[transition-state theory on RPBE] a single W adatom on Ti(0001) under 1.5% of biaxial tension (remark: not checked against measurements; functionals disagree on its spin; the prefactor is assumed, and may be tenfold off): jump rate per path along the easiest diffusion direction at 25 °C = 1.4e+10 s⁻¹, jump rate per path along the easiest diffusion direction at 100 °C = 6.1e+10 s⁻¹, jump rate per path along the easiest diffusion direction at 250 °C = 3.4e+11 s⁻¹
[r2SCAN+rVV10//rev-vdW-DF2] gaseous La2(OtBu)2(C5H5)4 in the saturated vapor over solid La2(OtBu)2(C5H5)4, molecular solid, space group: P21/c, formula units per primitive cell: 2, packing: hypothetical, from the Er analog (remark: the same calculation in rev-vdW-DF2 missed its lab check on differences between like compounds; melting and decomposition are ignored; a very soft mode may overstate the entropy and pressure): mole fraction at T(P_vap = 1 Torr) = 0.71
[HSE06-D3//r2SCAN+rVV10] SiMe3(NMe2) adsorbed on bare rutile GeO2(110), coverage 0.93 per nm², reacted: split into SiC3H9 (on O) and C2H6N (on Ge), 1 Si-N bond opened (remark: not checked against measurements; depends on the slab's thickness; other products may be lower): adsorption energy of the reacted state relative to the gas-phase molecule (negative if exothermic) = -2.27 eV
[transition-state theory on HSE06-D3(BJ)//r2SCAN+rVV10] clean monoclinic WO3(001) surface, etch step CH2F2(g) → CH2F (on 1 O) + F (on 1 W) (CH2F2 breaking its C-F bond), lateral cell area of 1.08 nm² (remark: not checked against measurements): log10 of the reaction rate per free site (s⁻¹) from the gas at 1 Torr and 25 °C = -22.8, log10 of the reaction rate per free site (s⁻¹) from the gas at 1 Torr and 250 °C = -12.7, log10 of the reaction rate per free site (s⁻¹) from the gas at 1 Torr and 600 °C = -7.1, log10 of the kinetic constant in s⁻¹ for the adsorbed molecule passing over the barrier at 25 °C = -18.9, log10 of the kinetic constant in s⁻¹ for the adsorbed molecule passing over the barrier at 250 °C = -5.8, log10 of the kinetic constant in s⁻¹ for the adsorbed molecule passing over the barrier at 600 °C = 1.2
[HSE06//r2SCAN+rVV10] initially bare AlN(10-10), after adsorbing 6.5 F per nm², 0.93 nm² cell (remark: a rebuilt layer, which a real surface needn't reach): E_vac(modified) − E_vac(unmodified), each relative to the potential deep in the slab = 1.81 eV
[PBEsol ΔSCF on r2SCAN+rVV10 geometries] bare β-Si3N4(0001), W atom (in F3W; bonded to 3 F, and to 3 N of the surface) of the adsorbed product of the step WF5* → WF4* + F* (earlier: WF6 dissociates at its bond to F), coverage 0.67 per nm² (remark: not checked against measurements; the surface is metastable, as it has a lower form; the product may have lower forms; less sure, as electrons probably drifted into a level that the hole pulls down; less sure for a transition metal in a compound): shift in W 4f7/2 core ionisation energy relative to tungsten attached to 6 F in WF6 gas = -4.73 eV
[HSE06] wurtzite ZnO (P63mc), Ag on Zn's site next to Li on Zn's site, charge -1, spin 1/2, about Cs symmetry, nucleus: Zn with 4 O at 1.94 to 1.99 Å, 3.0 Å from the atom with the most spin, mean of 2 alike (remark: the isotropic part lacks core polarization): ⁶⁷Zn A-tensor principal value closest to zero = -2.96 MHz, principal component of A(⁶⁷Zn) with the second-largest absolute value = -3.63 MHz, ⁶⁷Zn HFC tensor eigenvalue of greatest magnitude = -4.89 MHz
[HSE06 (relaxed in HSE06)] Cl-doped amorphous In-Ga-O (one Cl_O, In:Ga = 1:5), site average, EF at the conduction-band edge, referenced to ½Cl2 and ½O2 (remark: a learned potential made the glass; not checked against measurements; some of its traps are shallow in r2SCAN, and may ionise in a larger cell): energy of formation for charge state -1 = 3.48 eV
[r2SCAN] O on C's site near the interface of SiO2 on the polar faces of 4H-SiC, 0.5 Å into the 4H-SiC from interface 1, the Si face, (0001), of 4H-SiC against SiO2, at a site bonded to 4 Si, Fermi level at the VBM of 4H-SiC, against O2 molecules and graphite (remark: one site in one model; not checked against measurements): formation energy for a defect charge of +2 = -3.33 eV, formation energy for a defect charge of 0 = -0.64 eV
[HSE06 ΔSCF on r2SCAN+rVV10 geometries] non-crystalline InGaZnO4 carrying 6.9 OH per nm² of surface, Si atom (in Cl2HOSi; bonded to O and 2 Cl, and to O of the surface) of the adsorbed product of the step O-SiCl3* + H2O → O-SiCl2(OH)* + HCl (earlier: SiCl4 binds at O-H and loses Cl as HCl), areal coverage of 0.86 per square nanometer (remark: not checked against measurements; one small patch, and a learned potential made the glass; the surface is metastable, as it has a lower form; the product may have lower forms): shift in Si 2p3/2 core ionisation energy relative to silicon attached to 4 Cl in SiCl4 gas = -2.59 eV
[r2SCAN] Ga2O3 with an amorphous structure, Ga atom (bonded to 5 O; 3.57 Å from the defect) at interstitial H (charge -1; as H on metal; nearest metals Ga at 1.6 Å, Ga at 2.0 Å, Ga at 3.1 Å, Ga at 3.6 Å and Ga at 3.6 Å) (remark: such values missed their lab check; a learned potential made the glass; usually not the lowest form at this charge): C_Q(⁷¹Ga) = 9.2 MHz, EFG asymmetry parameter η = 0.45
[r2SCAN+rVV10] otherwise H-covered Ge(001)-2×1, reaction Ga(CH3)3(g) → Ga(CH3)2* + CH3* (dissociative adsorption; Ga(CH3)2 goes to the Ge atom and CH3 to the Sn atom) at neighbouring atoms of two dimers in one row (bare Ge and bare Sn), 2.56 nm² cell: Ga–Ge distance for the bond formed in the reaction, in the product = 2.44 angstrom, C–Sn distance for the bond formed in the reaction, in the product = 2.17 angstrom
[binary-encounter-Bethe (BEB) theory on G0W0 levels//ωB97X-D3(BJ)] gaseous RuI3, name: ruthenium triiodide (remark: not checked against measurements): total ionisation cross section σ_ion for 70 eV electrons = 22.0 Å², total ionisation cross section σ_ion for 100 eV electrons = 20.4 Å², total ionisation cross section σ_ion for 200 eV electrons = 15.1 Å², total ionisation cross section σ_ion for 500 eV electrons = 8.49 Å², total ionisation cross section σ_ion for 1000 eV electrons = 5.05 Å²
[r2SCAN+rVV10] slab model of the antipolar orthorhombic Pbca ZrO2 (001) surface (free-standing, 6 cation layers), 10.1 × 5.3 × 5.1 Å indexing cell, bare, 1 Zr replaced by Si per 53 Å² cell, dopants in the top cation layer (remark: not checked against measurements): silicon doping energy ΔE for film + SiO2 (α-cristobalite) → doped film + ZrO2 (monoclinic) = -0.251 eV per Si, vacuum-level offset of the doped film minus that of the undoped film (dopant-side face relative to the opposite face) = 0.29 eV
[HSE06] GaAs, tantalum at the gallium position (TaGa), charge +1, spin 1/2, about D2d symmetry, nucleus: As with 4 Ga at 2.45 to 2.46 Å, 4.7 Å from the atom with the most spin, mean of 8 alike: ⁷⁵As NQCC = 6.91 MHz, EFG asymmetry parameter η = 0.69, Voronoi spin population of the atom = 0.001 electrons
[r2SCAN] amorphous GaZnO_x (Ga/Zn = 2/1), O atom (bonded to 3 Ga at 1.88 to 1.92 Å), defect-free, melt-quenched sample 6 (remark: such values missed their lab check; a learned potential made the glass): ¹⁷O quadrupolar coupling constant C_Q = 6.08 MHz, EFG asymmetry parameter η = 0.19
[harmonic transition-state theory on RPBE//rev-vdW-DF2] Cl transfer to the surface (SiCl4* → SiCl3* + Cl*) on the Si-terminated TaSi2(10-12) slab with a preadsorbed Br layer of 6.5 atoms nm⁻², simulation cell of 1.53 nm² in the surface plane (remark: the barrier may be too high, as the path starts above the reactants' lowest state; the layer rearranges into a higher form than its reference, and a lower one may exist; DFT didn't follow the whole path; may be too fast, as any rise to the separated fragments isn't counted): common logarithm of the reaction probability per surface collision from the gas phase at 300 °C, layer blocking not included = -35.5
[PBEsol on r2SCAN+rVV10 geometries] a free-standing (110) film of 6 cation layers cut from rutile (P42/mnm) GeO2, 2×1 cell, bare, doped with 2 Sc for Ge and 1 O vacancy per 36 Å² cell, dopants in the middle layers (remark: not checked against measurements): solution energy (taking up bixbyite Sc2O3 and giving off rutile GeO2) = 1.438 eV per Sc, absolute change in vacuum-level offset upon doping = 0.66 eV
[PBEsol] amorphous solid Ta60N15O25, prepared by the melt-quenching technique (remark: a learned potential made the glass): ρ = 13.5 g/cm3
[harmonic transition-state theory on r2SCAN+rVV10//rev-vdW-DF2] MoO2Br2* → MoO2Br* + Br* on O-precovered, Si-terminated tetragonal MoSi2(112) (12.1 O/nm²), simulation cell of 1.24 nm² in the surface plane (remark: the same calculation in rev-vdW-DF2 missed its lab check on clean surfaces' barriers; the surface itself rearranges; the layer rearranges into a higher form than its reference, and a lower one may exist; the layer has a lower arrangement that the search missed; may include a further rebuilding of the surface): log10 kb (s⁻¹ per site, unit coverages) at 300 °C = -7.5
[r2SCAN+rVV10] Si_2O≡Si dangling bond near the Si(001)/Al2O3 interface, 0.6 Å into the Si from interface 2, the lower (001) face of Si against Al2O3, total charge 0, reaction: Si-H + HF → Si-F + H2 (remark: one path at one site in one model; r2SCAN's zero-point terms may not suit the hybrids; not checked against measurements): transition state (TS) energy with the non-interacting neutral passivated defect and HF gas molecule as the reference = 0.33 eV
[PBEsol on rescaled RPBE geometries] Ni (Fm-3m), I trapped at a vacancy, ferromagnetic, I next to 12 Ni, including the vacancy's formation, I taken from I2 gas (remark: not checked against measurements): solution energy without ZPE correction = 1.93 eV, energy of solution E_sol corrected for zero-point vibrations using RPBE frequencies = 1.94 eV
[HISS] anatase (TiO2), manganese at the titanium position (MnTi), total spin moment of 3 μB in the 0 charge state and 4 μB in the -1 charge state: mass-weighted atomic displacement between the relaxed 0 and -1 charge states = 1.72 amu^½ Å, largest single-atom relaxation between charge states 0 and -1 = 0.16 angstrom
[r2SCAN] HfO2 (Pca21), silicon–scandium defect pair (SiHf–ScHf), charge -1, C1 symmetry, local vibrational mode: the highest of 2 (remark: its lab check passed, but had no case like this; the structure may be metastable in r2SCAN): harmonic vibrational frequency shift on substituting ³⁰Si for the defect's ²⁸Si = -8.3 cm^-1, harmonic isotopic shift on replacing ¹⁶O with ¹⁸O at a site 1.67 Å from the defect's Si = -10.4 cm^-1
[PBEsol on rescaled r2SCAN geometries] TaN (P-62m), P bound to the N vacancy, P coordination: 5 Ta + 2 N, incl. E_f of the N vacancy, μ_P from P2(g), μ_N from elemental N (remark: not checked against measurements): solution energy without ZPE correction = 3.27 eV, energy of dissolution (r2SCAN ZPVE included) = 3.34 eV
[r2SCAN on HSE06 geometries] BN (F-43m), S on N's site next to a vacancy of B, charge -1, spin 1/2, about C3v symmetry, nucleus: N with 3 B at 1.49 to 1.51 Å, 2.35 Å from the atom with the most spin, mean of 3 alike (remark: in a test radical the isotropic part was over 25% off the all-electron value): isotropic hyperfine parameter A_iso of ¹⁴N = 26.3 MHz, nitrogen-14 anisotropic hyperfine parameter (A∥ − a)/2 = 8.87 MHz
[LAK on r2SCAN geometries] In-Ga-Zn oxide (amorphous, 2:3:1 metal atomic ratio), In atom (bonded to 6 O; 2.71 Å from the defect) at interstitial H (charge +1; as a hydroxyl; nearest metals Ga at 2.6 Å, Ga at 2.6 Å, In at 2.7 Å, Zn at 2.8 Å and Ga at 2.8 Å) (remark: such values missed their lab check, which had only other elements; a learned potential made the glass; includes a lasting rearrangement of the glass): ¹¹⁵In quadrupolar coupling constant C_Q = 140 MHz
[r2SCAN] cubic In2O3 (space group Ia-3) in which Ti replaces 1.56% of the In atoms (4.8×10²⁰ cm⁻³), periodic neutral impurity centers of point group 2, first coordination shell of 6 O, pristine r2SCAN lattice vectors, non-SOC calculation (remark: the same calculation in HSE06 missed its lab check; another form is close in energy, and other methods may prefer it): Fermi energy EF above the valence-band maximum (VBM) = 2.503 eV, energy upshift ΔE of the fundamental absorption edge = 0.865 eV, m*e,opt = 0.338 m₀, unscreened plasma frequency = 1.39 eV
[r2SCAN] molybdenite (MoS2) (P63/mmc), hydrogen–fluorine defect pair (H_i–F_S), 2H polytype, at the measured lattice, charge -1, Cs symmetry, atom: the defect's F, with 1 H and 1 Mo as neighbours: on-site force constant along the stiffest axis (all other atoms fixed) = 10.6 eV/Å², middle eigenvalue of the on-site force-constant matrix with all other atoms held fixed = 5.33 eV/Å², on-site IFC (softest axis, other atoms fixed) = 2.31 eV/Å²
[PW6B95-D3(BJ)//ωB97X-D3(BJ)] the gas-phase silylation Nb(N(CH3)2)5 + Si2H6 → Nb(N(CH3)2)4(SiH3) + SiH3N(CH3)2 (remark: not checked against measurements): activation enthalpy at 298 K relative to the separated reactants on the singlet surface = 80.3 kJ mol⁻¹
[scalar-relativistic r2SCAN] an isolated pair of neutral Lu and Pb atoms, lowest electronic state found, spin-unrestricted: ⟨S²⟩ value at R = 1 Å = 0.75, ⟨S²⟩ value at R = 1.1 Å = 0.75, ⟨S²⟩ value at R = 1.2 Å = 0.75, ⟨S²⟩ value at R = 1.3 Å = 0.75, ⟨S²⟩ value at R = 1.4 Å = 0.75, ⟨S²⟩ value at R = 1.5 Å = 0.75
[HSE06] m-ZrO2, vacancy–titanium defect pair (VO–TiZr), charge +1, spin 1/2, on the O site with 3 Zr at a mean 2.09 Å, about C1 symmetry, nucleus: Zr with 7 O at 2.07 to 2.31 Å, 3.34 Å from the atom with the most spin: Voronoi spin population of the atom = 0.003 electrons, s contribution to the site's PAW-sphere spin magnetisation = 0.001 electrons, d-projected spin magnetization within the atom's PAW sphere = 0.002 electrons